According to AM05, HfRuCoGa (space group F-43m, #216) has a density of states within about 0.2 eV of the Fermi level of 0.133 states/eV per atom. According to AM05, KIrTe2 (space group P-3m1) has a formation energy of -0.5 eV/atom.